| crystal | case | functional | remark | result |
|---|---|---|---|---|
| gaseous Ir(acac)(CO)2 | name: (acetylacetonato)dicarbonyliridium | B2GP-PLYP-D3(BJ)//ωB97X-D3(BJ) | not checked against measurements | vertical ionization energy 8.48 eV; adiabatic IP 8.32 eV; EA_v 0.16 eV; electron affinity (adiabatic) 0.51 eV; E(neutral) − E(anion) at the anion's equilibrium geometry 0.69 eV |
| gaseous AlH2Ph | name: dihydrido(phenyl)aluminium | ωB97M-V//ωB97X-D3(BJ) | not checked against measurements | vertical ionization energy 9.23 eV; adiabatic IP 8.92 eV; EA_v 0.13 eV; electron affinity (adiabatic) 0.32 eV; E(neutral) − E(anion) at the anion's equilibrium geometry 0.93 eV |
| gaseous SbH2I | name: dihydridoiodoantimony | r²SCAN-D4//ωB97X-D3(BJ) | not checked against measurements | vertical ionization energy 8.98 eV; adiabatic IP 8.99 eV; electron affinity (adiabatic) 1.44 eV |
| gaseous BF3(PMe3) | name: trifluoro(trimethylphosphine)boron | r²SCAN-D4//ωB97X-D3(BJ) | not checked against measurements | vertical ionization energy 9.74 eV; IP_ad (cation is a complex of weakly interacting fragments) 8.14 eV |
| gaseous RhH(PF3)2 | name: hydridobis(trifluorophosphine)rhodium | ωB97M-V//ωB97X-D3(BJ) | not checked against measurements | vertical ionization energy 8.84 eV; adiabatic IP 7.92 eV; EA_v 1.10 eV; electron affinity (adiabatic) 1.70 eV; E(neutral) − E(anion) at the anion's equilibrium geometry 2.38 eV |
| gaseous InMe2F | name: fluorodimethylindium | PBE0-D3(BJ)//ωB97X-D3(BJ) | not checked against measurements | vertical ionization energy 9.75 eV; adiabatic IP 8.96 eV; electron affinity (adiabatic) 0.64 eV; E(neutral) − E(anion) at the anion's equilibrium geometry 1.51 eV |
| gaseous i-C3F7I | name: heptafluoro-2-iodopropane | r²SCAN-D4//ωB97X-D3(BJ) | this method's mean absolute error is over its lab check's limit | vertical ionization energy 10.22 eV |
| gaseous In(SH)3 | name: tris(sulfanyl)indium | PBE0-D3(BJ)//ωB97X-D3(BJ) | not checked against measurements | vertical ionization energy 9.41 eV; adiabatic IP 9.02 eV; EA_v 0.36 eV; electron affinity (adiabatic) 1.53 eV; E(neutral) − E(anion) at the anion's equilibrium geometry 2.52 eV |
| gaseous SiF2(OSiMe3) | name: difluoro(trimethylsiloxo)silicon | r²SCAN-D4//ωB97X-D3(BJ) | not checked against measurements | vertical ionization energy 9.04 eV; adiabatic ionization energy (rearranged cation) 6.03 eV; EA_v 0.92 eV; electron affinity (adiabatic) 1.84 eV; E(neutral) − E(anion) at the anion's equilibrium geometry 2.83 eV |
| gaseous In(allyl)Me | name: (allyl)(methyl)indium | ωB97M-V//ωB97X-D3(BJ) | not checked against measurements | vertical ionization energy 6.75 eV; adiabatic IP 5.89 eV; EA_v 1.12 eV |
| gaseous RuOBr4 | name: tetrabromooxoruthenium | B2GP-PLYP-D3(BJ)//ωB97X-D3(BJ) | not checked against measurements | vertical ionization energy 9.41 eV; adiabatic ionization energy (rearranged cation) 9.79 eV; EA_v 3.27 eV; electron affinity (adiabatic) 3.99 eV; E(neutral) − E(anion) at the anion's equilibrium geometry 4.11 eV |
| gaseous HfCpMe | name: (cyclopentadienyl)(methyl)hafnium | ωB97M-V//ωB97X-D3(BJ) | not checked against measurements; spin-contaminated | vertical ionization energy 6.44 eV; adiabatic IP 6.09 eV; EA_v 0.31 eV; electron affinity (adiabatic) 0.34 eV; E(neutral) − E(anion) at the anion's equilibrium geometry 0.36 eV |
| gaseous La(NH2)2 | name: diamidolanthanum | CCSD(T)//ωB97X-D3(BJ) | not checked against measurements | vertical ionization energy 5.01 eV; adiabatic IP 4.89 eV; EA_v 0.78 eV; electron affinity (adiabatic) 0.81 eV; E(neutral) − E(anion) at the anion's equilibrium geometry 0.83 eV |
| gaseous AlCl2(OSiH3) | name: dichloro(siloxo)aluminium | CCSD(T)//ωB97X-D3(BJ) | not checked against measurements | vertical ionization energy 11.66 eV; adiabatic IP 10.85 eV; electron affinity (adiabatic) 1.12 eV; E(neutral) − E(anion) at the anion's equilibrium geometry 2.52 eV |
| gaseous HfF2(OH) | name: difluoro(hydroxo)hafnium | B2GP-PLYP-D3(BJ)//ωB97X-D3(BJ) | not checked against measurements | vertical ionization energy 7.75 eV; adiabatic IP 7.46 eV; EA_v 0.88 eV; electron affinity (adiabatic) 0.95 eV; E(neutral) − E(anion) at the anion's equilibrium geometry 1.25 eV |
| gaseous Rh(C2H4) | name: (ethylene)rhodium | PBE0-D3(BJ)//ωB97X-D3(BJ) | not checked against measurements | vertical ionization energy 7.19 eV; adiabatic IP 7.10 eV; EA_v 0.42 eV; electron affinity (adiabatic) 0.46 eV; E(neutral) − E(anion) at the anion's equilibrium geometry 0.45 eV |